First-principles data

Crystal, System, Functional, Remark, "EKS − E_CBM for the filled defect level, q = 0 [eV]"
V_O in a-Sn-Zn-O (Sn:Zn = 1:2), mean over sites, HSE06, "a learned potential made the glass; probably too shallow; leaves out levels buried in the valence band, so may be too shallow; some of its traps are shallow in r2SCAN, and may ionise in a larger cell", -1.34